Calculated properties

Compound & Space group & System & Functional & Remark & Result \\
\hline
TiAl3-type InPd$_3$ & - & Pb$_{\mathrm{Pd}}$ (site 2 of 2), site fraction 1/24 & r2SCAN+SOC & - & density of states within about 0.4 eV of the Fermi level 0.417 states/eV per atom \\
MgAgZn2 & I-4m2 & (100) surface, 6.1 Å film & DFT-PBEsol & doubtful: the cell's symmetry or starting geometry may have kept it from a lower structure & surface energy 1.03 J/m² \\
perovskite NiLiH$_3$ & - & F$_{\mathrm{H}}$, site fraction 1/24 & DFT (r2SCAN) & - & density of states within about 0.4 eV of the Fermi level 0.155 states/eV per atom \\
Sn$_4$AuPd$_2$ & #166 & neutral Sn$_{\mathrm{Au}}$, supercell size: 28 atoms, reference: pure elements & DFT-PBEsol & - & formation energy 0.52 eV \\
ordered In$_{0.875}$Al$_{0.125}$P$_{0.5}$As$_{0.5}$ & #6 & Si$_{\mathrm{As}}$ (site 3 of 4), 25% Si doping & revTPSS & - & computed gap between filled and empty levels 0.000 eV \\
Cr3C2 & Cmcm & Fe substituting for Cr (site 2 of 2), 1 in 18 & hybrid DFT (HSE06) & - & substitution energy 1.16 eV \\
AuMgF$_5$ & #2 & neutral Mg$_{\mathrm{i}}$, supercell size: 28 atoms, reference: pure elements & DFT-PBEsol & - & formation energy -4.84 eV \\
Ni$_4$Pt$_7$ & #2 & (100) surface plane, slab thickness = 4.5 Å & PBEsol+SOC & - & density of states within about 0.2 eV of the Fermi level 1.840 states/eV per atom; largest spin moment on one atom 0.708 μB; largest orbital moment on one atom, in size 0.068 μB \\
GaPdLa & #187 & neutral H$_{\mathrm{i}}$, 36 atoms per supercell & DFT (r2SCAN) & - & density of states within about 0.4 eV of the Fermi level 0.692 states/eV per atom \\
Sr6Y3CdAg5 & Cmmm & close pair & CHGNet 0.3.0 (machine-learned potential) & doubtful: it relaxed to a cell whose proportions differ from the given one's by over 8% & interaction energy of the pair (negative for attraction) 0.018 eV \\
Cd2Hg3Te5 & Cm & neutral Cd vacancy, 30-atom cell, from the pure elements & rev-vdW-DF2 & doubtful & formation energy 2.01 eV \\
PdPt$_2$LaSi$_2$ & #164 & - & DFT-PBEsol & - & bulk modulus 150 GPa \\